Within r2SCAN on r2SCAN+rVV10 geometries, a surface Cu atom (bonded to 9 Cu, and to O of the adsorbate; 0.1 Å above the adsorbate-free surface's top heavy atom) beside intact adsorbed CF3COOH on bare Cu(111) slab (1.14 nm⁻² coverage) is found to have a ground-state Bader charge of Cu of 0.17 e and a Bader charge on core-ionised Cu, counting the hole's positive charge of 0.67 e.
Within r²SCAN, Cl on O's site next to a vacancy of O in Cu2O (Pn-3m) (charge +1, atom: Cu with 1 Cl at 2.28 Å and 3 Cu at 2.38 to 2.39 Å, 1.2 Å from the defect) is found to have a ground-state Bader charge of Cu of 0.15 e and a Bader charge difference Δq of Cu (defective minus pristine crystal) of -0.40 e.